With r²SCAN, we obtain for Rh5Zn2SiB2 (space group P4/mbm, no. 127) a formation enthalpy of -0.56 eV atom⁻¹.
With r²SCAN, we obtain for Sc2MgGaC (space group P4/mmm) a formation enthalpy of -0.50 eV atom⁻¹.
With r²SCAN+U, we obtain for Ra2ScWO6 (space group R-3m, no. 166) a formation enthalpy of -3.08 eV atom⁻¹.
Calculations on La4Zn3Si5 (space group P-6m2, no. 187) with r²SCAN yield a formation enthalpy of -0.74 eV atom⁻¹.
Calculations on MnPd5Bi (space group P4/mmm, no. 123) with r²SCAN yield a formation enthalpy of -0.32 eV atom⁻¹.
With r²SCAN+rVV10, we obtain for KLiCeS3 (space group P21/m) a formation enthalpy of -1.79 eV atom⁻¹.
Calculations on Sc2Co2Ga (space group Immm, no. 71) with r²SCAN yield a formation enthalpy of -0.40 eV atom⁻¹.
With r²SCAN, we obtain for BaPd5 (space group P6/mmm, no. 191) a formation enthalpy of -0.36 eV atom⁻¹.
Calculations on C7H13N3O3 (space group P21) with r²SCAN+rVV10 yield a formation enthalpy of -0.42 eV atom⁻¹.
Calculations on YCo6Sn6 (space group Immm) with r²SCAN yield a formation enthalpy of -0.04 eV atom⁻¹.
Calculations on Ti4CoC2 (space group Cmcm) with r²SCAN yield a formation enthalpy of -0.67 eV atom⁻¹.
With r²SCAN, we obtain for Au3GeP7 (space group P21/m, no. 11) a formation enthalpy of -0.10 eV atom⁻¹.
With r²SCAN+rVV10, we obtain for Mg2SnI6 (space group C2/m, no. 12) a formation enthalpy of -0.98 eV atom⁻¹.
Calculations on NaAt (space group Fm-3m, no. 225) with r²SCAN+rVV10 yield a formation enthalpy of -1.26 eV atom⁻¹.
Calculations on Ag3Zn7Ga (space group P3m1, no. 156) with r²SCAN yield a formation enthalpy of 0.06 eV atom⁻¹.
Calculations on Cs3CdH5 (space group I4/mcm, no. 140) with r²SCAN yield a formation enthalpy of -0.27 eV atom⁻¹.
With r²SCAN, we obtain for Rh3Zn2Ge (space group P-3m1, no. 164) a formation enthalpy of -0.57 eV atom⁻¹.
With r²SCAN+rVV10, we obtain for Cs2RbMgI5 (space group Immm, no. 71) a formation enthalpy of -1.54 eV atom⁻¹.
Calculations on KLi3Th2Se6 (space group C2/m, no. 12) with r²SCAN+rVV10 yield a formation enthalpy of -1.68 eV atom⁻¹.
With r²SCAN, we obtain for KBeScSe3 (space group Cmcm, no. 63) a formation enthalpy of -1.56 eV atom⁻¹.
Calculations on Ba2AgSn7 (space group P-4m2, no. 115) with r²SCAN yield a formation enthalpy of -0.33 eV atom⁻¹.
With r²SCAN, we obtain for Rb3K2NpO6 (space group C2/m) a formation enthalpy of -2.19 eV atom⁻¹.
Calculations on CaSc2Se4 (space group Cmcm) with r²SCAN yield a formation enthalpy of -2.04 eV atom⁻¹.
Calculations on LaZnSn2 (space group P4/nmm, no. 129) with r²SCAN yield a formation enthalpy of -0.55 eV atom⁻¹.
Calculations on LaRhIrAs2 (space group P4/nmm, no. 129) with r²SCAN yield a formation enthalpy of -1.00 eV atom⁻¹.
With r²SCAN, we obtain for Cu3Au8In2 (space group Cmmm, no. 65) a formation enthalpy of -0.07 eV atom⁻¹.
Calculations on Rb2Mo2O7 (space group P-1, no. 2) with r²SCAN yield a formation enthalpy of -2.25 eV atom⁻¹.
Calculations on CuNb3Se6 (space group P63/mcm) with r²SCAN yield a formation enthalpy of -0.89 eV atom⁻¹.
With r²SCAN, we obtain for Zr6GaSn2 (space group P-62m, no. 189) a formation enthalpy of -0.57 eV atom⁻¹.
With r²SCAN, we obtain for Pd3Pt4Cu (space group C2/m, no. 12) a formation enthalpy of -0.07 eV atom⁻¹.
With r²SCAN, we obtain for RhSnRuO6 (space group P42nm, no. 102) a formation enthalpy of -1.29 eV atom⁻¹.
With r²SCAN+U+rVV10, we obtain for PbMnGe2Cl8 (space group P-1) a formation enthalpy of -1.14 eV atom⁻¹.